Computed values

Within GGA-PBEsol, Al1 Ru4 Ti5 (P4/mmm) is found to have an electronic DOS in a window of about ±0.2 eV centered on the Fermi energy of 0.485 states/eV per atom, a G_Hill of 96.62 GPa, a polycrystalline Young's modulus (Hill) of 249.2 GPa, a C11 of 368.9 GPa, a C12 of 115.5 GPa and a C13 of 141.4 GPa.

ScZr2Mg (I-4m2) was studied in LDA, where its electronic DOS in a window of about ±0.2 eV centered on the Fermi energy equals 1.089 states/eV per atom and its mean carrier speed at the Fermi energy equals 2.529 10⁵ m/s.

Within GGA-PBEsol, Co3 Ge1 Sr2 (R-3m) is found to have an electronic DOS in a window of about ±0.2 eV centered on the Fermi energy of 1.199 states/eV per atom, a spin polarization P close to the Fermi level of -55.93 %, a G_Hill of 25.84 GPa, a polycrystalline Young's modulus (Hill) of 69.89 GPa, a C11 of 140.9 GPa and a C12 of 71.42 GPa.

Within r²SCAN, Ru1 Ti2 Zr1 (P4/mmm) is found to have an electronic DOS in a window of about ±0.2 eV centered on the Fermi energy of 0.964 states/eV per atom, a mean carrier speed at the Fermi energy of 3.218 10⁵ m/s, a Drude ħω_p (rms average over x, y and z) of 4.437 eV, a bare in-plane plasma frequency ωp,ab of 4.767 eV, a ħω_p,c of 3.689 eV and a ⟨ρλ⟩ (orientational average) of 10.00 10⁻¹⁶ Ω m².

Within TPSS, TaV2SiC4 (P3m1) (at 4.5 GPa) is found to have an electronic DOS in a window of about ±0.2 eV centered on the Fermi energy of 0.440 states/eV per atom.

Within LDA, Ba1 Pd5 (P6/mmm) is found to have an electronic DOS in a window of about ±0.2 eV centered on the Fermi energy of 0.905 states/eV per atom.

Ga1 Nb1 (Cmcm) was studied in HSE, where its electronic DOS in a window of about ±0.2 eV centered on the Fermi energy equals 0.186 states/eV per atom, its mean carrier speed at the Fermi energy equals 4.967 10⁵ m/s, its G_Hill equals 74.59 GPa, its polycrystalline Young's modulus (Hill) equals 195.3 GPa, its Hill-averaged Poisson ratio equals 0.309 and its polycrystalline P-wave velocity equals 5.724 km/s.

Cd1 Ga1 Y1 (P63mc) (at 4 GPa) was studied in MS1, where its electronic DOS in a window of about ±0.2 eV centered on the Fermi energy equals 0.164 states/eV per atom.

Mo3 Ta4 W2 (P-3m1) was studied in GGA-PBEsol, where its electronic DOS in a window of about ±0.2 eV centered on the Fermi energy equals 0.566 states/eV per atom, its G_Hill equals 106.3 GPa, its polycrystalline Young's modulus (Hill) equals 280.3 GPa, its C11 equals 391.3 GPa, its C12 equals 189.3 GPa and its C13 equals 193.8 GPa.

Mo2 Nb4 Ti3 (P-3m1) was studied in r2SCAN+SOC, where its electronic DOS in a window of about ±0.2 eV centered on the Fermi energy equals 1.333 states/eV per atom.

Within OFR2, Ge1 Mg1 N2 (P63/mmc) (on the lattice of FeGeN2) is found to have an electronic DOS in a window of about ±0.2 eV centered on the Fermi energy of 0.645 states/eV per atom.

Ag1 La2 Si1 (Fm-3m) was studied in MS-PBEl, where its electronic DOS in a window of about ±0.2 eV centered on the Fermi energy equals 0.952 states/eV per atom and its mean carrier speed at the Fermi energy equals 2.320 10⁵ m/s.

Within r2SCAN+rVV10, N1 Sc2 (R-3m) is found to have an electronic DOS in a window of about ±0.2 eV centered on the Fermi energy of 0.751 states/eV per atom.

C3 N1 Ru2 Ti2 (Cmmm) (on the lattice of Ti2Nb2C3N) was studied in HSE, where its electronic DOS in a window of about ±0.2 eV centered on the Fermi energy equals 0.476 states/eV per atom.

Within LDA, Ba1 La1 Na2 (P4/mmm) (on the lattice of BaCa2La) is found to have an electronic DOS in a window of about ±0.2 eV centered on the Fermi energy of 1.842 states/eV per atom and a mean carrier speed at the Fermi energy of 2.249 10⁵ m/s.

Within LDA, RuIr5 (Cmmm) (+3% biaxial strain in the (001) plane, other dimensions held) is found to have an electronic DOS in a window of about ±0.2 eV centered on the Fermi energy of 0.975 states/eV per atom.

Within r2SCAN+D3(BJ), CaAu2GaGe (I4mm) is found to have an electronic DOS in a window of about ±0.2 eV centered on the Fermi energy of 0.367 states/eV per atom.

Within rVV10, Au2 Ge1 Mg1 Sr1 (Imm2) is found to have an electronic DOS in a window of about ±0.2 eV centered on the Fermi energy of 0.489 states/eV per atom.

Bi1 Ga5 P4 (R3m) was studied in GGA-PBEsol, where its electronic DOS in a window of about ±0.2 eV centered on the Fermi energy equals 0.139 states/eV per atom.

Within MS0, Al4 Cu5 Ta1 (P4/mmm) (on the lattice of TaRu5Al4) is found to have an electronic DOS in a window of about ±0.2 eV centered on the Fermi energy of 0.256 states/eV per atom.

Within LDA, As2 Ca1 Mn2 (P-3m1) (remark: not the ground state) is found to have an electronic DOS in a window of about ±0.2 eV centered on the Fermi energy of 0.681 states/eV per atom, a spin polarization P close to the Fermi level of 3.72 % and a largest on-site spin moment of 2.437 Bohr magnetons.

Ag3 S4 Ti1 (P-43m) was studied in SCAN, where its electronic DOS in a window of about ±0.2 eV centered on the Fermi energy equals 0.596 states/eV per atom.

C5 Si2 Ti1 W2 (P3m1) was studied in SCAN+rVV10, where its electronic DOS in a window of about ±0.2 eV centered on the Fermi energy equals 0.448 states/eV per atom.

Cu1 Ni2 Pd1 Sc4 (R-3m) (+3% shear strain between [0001] and [1-100]) was studied in r2SCAN+SOC, where its electronic DOS in a window of about ±0.2 eV centered on the Fermi energy equals 0.628 states/eV per atom, its strain energy equals 2.274 meV/atom and its σ_shear equals 1.444 GPa.